{"compound": "BaFe2As4O14", "space_group": "C2/c, #15", "method": "r2SCAN", "remark": "not the ground state; doubtful", "effective mass of electrons [mₑ]": 4.95}
{"compound": "BeMn3Te4", "space_group": "P-4m2, #115", "system": "+0.75% uniaxial strain along [110]", "method": "PBEsol", "effective mass of electrons [mₑ]": 4.76}
{"compound": "C20H28Se4", "space_group": "P-1, #2", "system": "on the lattice of C20H28S4", "method": "r²SCAN+D3(BJ)", "remark": "doubtful: the cell isn't fully relaxed", "effective mass of electrons [mₑ]": 1.25}
{"compound": "Ag4InGaB2S8", "space_group": "C2, #5", "method": "mBJ", "effective mass of electrons [mₑ]": 0.29}
{"compound": "Ga3Se2S", "space_group": "P3m1, #156", "system": "+1.5% biaxial strain in the (0001) plane, other dimensions held", "method": "MS2", "effective mass of electrons [mₑ]": 0.22}
{"compound": "BiInSe3", "space_group": "R3m, #160", "method": "r²SCAN+D3(BJ)", "remark": "doubtful", "effective mass of electrons [mₑ]": 0.19}
{"compound": "LiAgIn2Se4", "space_group": "I-4, #82", "system": "+2% biaxial strain in the (100) plane", "method": "GLLB-SC", "effective mass of electrons [mₑ]": 0.16}
{"compound": "GeH3BCl5NSi", "space_group": "P21/m, #11", "method": "r²SCAN+D3(BJ)", "remark": "doubtful", "effective mass of electrons [mₑ]": 2.44}
{"compound": "RuAsS", "space_group": "P21, #4", "method": "HSE06", "effective mass of electrons [mₑ]": 1.80}
{"compound": "Na4K2I5Cl", "space_group": "C2/m", "system": "+3.6% shear strain between [010] and [001]", "method": "HSE06", "effective mass of electrons [mₑ]": 0.32}
{"compound": "Ca2CrO3I", "space_group": "P4/nmm, #129", "method": "MGGAC", "effective mass of electrons [mₑ]": 2.63}
{"compound": "Zr2Sn3S6Se4", "space_group": "P3m1, #156", "method": "r²SCAN+D3(BJ)", "effective mass of electrons [mₑ]": 0.58}
{"compound": "HfSnO4", "space_group": "Pm, #6", "method": "HSE06", "remark": "doubtful: the cells may differ in a second way, such as a distortion that only some of them made, so their differences needn't come from the stated change", "effective mass of electrons [mₑ]": 0.33}
{"compound": "Hf2ZrSiO8", "space_group": "Cmm2, #35", "method": "mBJ", "effective mass of electrons [mₑ]": 1.23}
{"compound": "InGa2Al3As6", "space_group": "P3m1", "system": "+1.6% uniaxial strain along [11-20], other dimensions held", "method": "r²SCAN+D3(BJ)", "effective mass of electrons [mₑ]": 0.16}
{"compound": "C6H4BBrO2", "space_group": "C2/c, #15", "system": "-1.5% biaxial strain in the (001) plane", "method": "rVV10", "effective mass of electrons [mₑ]": 1.40}
{"compound": "C8H8BrNS2", "space_group": "P21", "method": "HSE06+D3(BJ)", "effective mass of electrons [mₑ]": 2.26}
{"compound": "AlAsO4", "space_group": "C2221, #20", "system": "-1% biaxial strain in the (001) plane", "method": "LDA", "effective mass of electrons [mₑ]": 0.61}
{"compound": "KSbTe2", "space_group": "R3m", "method": "HSE06", "effective mass of electrons [mₑ]": 0.16}
{"compound": "C16H6S6", "space_group": "C2/c, #15", "system": "at 2 GPa", "method": "rVV10", "remark": "doubtful", "effective mass of electrons [mₑ]": 2.28}
{"compound": "SeO3", "space_group": "Cmcm, #63", "system": "at 4 GPa", "method": "r2SCAN", "effective mass of electrons [mₑ]": 0.57}
{"compound": "pre-perovskite PbTiO3", "space_group": "I4/m", "method": "PBEsol", "effective mass of electrons [mₑ]": 1.03}
{"compound": "Al3N2As", "space_group": "Cmc21, #36", "system": "+2.25% biaxial strain in the (001) plane, other dimensions held", "method": "HSE06", "effective mass of electrons [mₑ]": 0.33}
{"compound": "HgBe3S3Se", "space_group": "Pmm2, #25", "method": "PBEsol", "effective mass of electrons [mₑ]": 0.29}
{"compound": "Ba2LaTaO6", "space_group": "R-3, #148", "system": "+0.75% uniaxial strain along [1-100]", "method": "HSE06", "remark": "doubtful", "effective mass of electrons [mₑ]": 0.72}
{"compound": "Li2MnBr5", "space_group": "Cm, #8", "method": "r2SCAN", "effective mass of electrons [mₑ]": 0.84}
{"compound": "Cs3RhF6", "space_group": "C2/m, #12", "method": "optPBE-vdW", "remark": "doubtful", "effective mass of electrons [mₑ]": 2.24}
{"compound": "MgLa2SiO6", "space_group": "R-3", "system": "-3.6% biaxial strain in the (0001) plane", "method": "PBEsol", "effective mass of electrons [mₑ]": 0.60}
{"compound": "CAl4Cl6O", "space_group": "R3m, #160", "method": "mBEEF", "remark": "doubtful", "effective mass of electrons [mₑ]": 2.44}
{"compound": "hexagonal Ge2Bi2Te5", "space_group": "P-3m1", "system": "-2.4% biaxial strain in the (0001) plane, other dimensions held", "method": "PBEsol", "effective mass of electrons [mₑ]": 0.14}
{"compound": "Mg4Se2STe", "space_group": "I-42m, #121", "method": "PBEsol", "effective mass of electrons [mₑ]": 0.20}
{"compound": "Sc3Ga2Al2N7", "space_group": "R3m, #160", "system": "-1.2% uniaxial strain along [11-20]", "method": "PBEsol", "remark": "doubtful", "effective mass of electrons [mₑ]": 0.37}